Computed values

With PBEsol, we obtain for palladium-site platinum in Y3PdAg2 intermetallic (space group #164) (1 out of 6) a substitution energy of -0.77 eV.

Calculations on cesium indium bromide (CsInBr2) (space group #15) with PBEsol yield a mean electron mass of 0.57 m_e.